Zn₃S₂Se (P2₁, No. 4), sulfur-site arsenic (As_S) (site 1 of 2), 1 of 8 replaced by PBEsol (remark: doubtful) => net spin moment of the cell 0.204 μB, largest spin moment on one atom 0.055 μB
NbWMo (Cmcm), (001) surface, 6.8 Å film by PBE => work function 4.6 eV
CrCdSTe (P3m1, No. 156), (11-20) surface, 5.7 Å thick by PBEsol (remark: doubtful) => density of states within about 0.2 eV of the Fermi level 0.179 states/eV per atom, spin polarisation near the Fermi level 94.95 %
RhCo₃ (P-6m2, No. 187) by revPBE => volume 12 Å³/atom
2H-germanium, substitutional antimony impurity (Sb_Ge), doped with 6.25% antimony and biaxially strained by +1.5% in the (0001) plane by GFN1-xTB (tight binding) => theoretical gap between filled and empty levels 0.000 eV
PdRu₃ (Pm-3m, No. 221), (111) surface, 8.7 Å thick by r²SCAN+rVV10 => surface energy 2.7 J/m2
GaAl₂Bi₃ (Imm2, No. 44), (010) surface, 20.2 Å thick by r²SCAN+D4 => electron affinity 4.1 eV
ordered AlSe₀.₅S₀.₅ (P6₃mc, No. 186), nanosheet, 2 layers thick by PBE+D3(BJ) => mean distance to the nearest neighbour 2.383 Å, height between the outermost atoms 12.84 Å, mean spacing of the layers 8.027 Å
ScCu₂GaO₄ (P-3m1, No. 164), neutral scandium-on-copper antisite defect (Sc_Cu), 32-site supercell, all Δμ = 0 relative to the elemental phases by SevenNet-0 (machine-learned potential) => formation energy -2.6 eV
Mg₂Pt₃O₈ (R-3m, No. 166), (0001) surface, 14.5 Å thick by HSE06@PBE => theoretical smallest direct gap 3.063 eV
IrPtGeSi (Pmn21), (100) surface, 10.8 Å film by r2SCAN => work function 4.9 eV
MoN (P63/mmc) by PBEsol => lattice constant a 2.833 Å, lattice constant c 11.31 Å, density 9.291 g/cm³, mean distance to the nearest neighbour 2.147 Å, shortest distance between two atoms 2.132 Å; vs measured: MoN (hexagonal): density = 9.2 g/cm³ (298 K)